DFT results

With GGA-PBEsol, we obtain for HfScSiGe (Pmn21) a density of states within about 0.4 eV of the Fermi energy of 0.468 states/eV per atom.

With GGA-PBEsol, we obtain for a (11-20) slab of rhombohedral Si2CGe (R3m, #160) (5.3 Å thin film) a density of states within about 0.2 eV of the Fermi energy of 0.472 states/eV per atom.

With PBE+D3(BJ), we obtain for monoclinic Sn2ZnO3 (P21/m, #11) a unit-cell edge length a of 5.983 Å, a lattice parameter b of 4.020 Å and a lattice parameter c of 8.679 Å.

Calculations on a (11-20) slab of trigonal HgZnSe2 (P3m1, #156) (8.3 Å thin film) with HSE06 hybrid DFT yield a calculated minimum vertical band gap of 2.073 eV.

With GGA-PBEsol, we obtain for the (11-20) surface of CdSiN2 (R3m) (6.3 Å film) a surface formation energy of 0.6 J/m^2.

With MACE-MPA-0 (machine-learned potential), we obtain for a (100) slab of tetragonal YMnAs2 (P4/nmm, #129) (7.7 Å thin film) a surface formation energy of 1.0 J/m^2.

Calculations on a (10-10) slab of hexagonal GaSn (P63/mmc, #194) (11.5 Å thin film) with GGA-PBE yield a calculated bandgap of 0.0 eV.

With r²SCAN+rVV10, we obtain for the (11-20) surface of GeSi3 (R3m) (15.5 Å film, hydrogen-capped) a calculated bandgap of 1.0 eV.

With GGA-PBEsol, we obtain for Ta substituting for W (site 1 of 2) in trigonal WSiC2 (P3m1, #156) (substituted fraction x = 1/8) a ΔE_sub of -0.9 eV.

With r2SCAN meta-GGA, we obtain for Mg3CdO4 (P-43m) a directional harmonic mean hole mass ⟨1/mh*⟩⁻¹ of 1.520 mₑ.

With GGA-PBEsol, we obtain for the (110) surface of TaRuNiAl (P4mm) (4.2 Å film) a surface formation energy of 2.1 J/m^2.

With PET-MAD-S 1.6 (machine-learned potential), we obtain for monoclinic Ti3SeS2 (Cm, #8) an incompressibility of 119 GPa.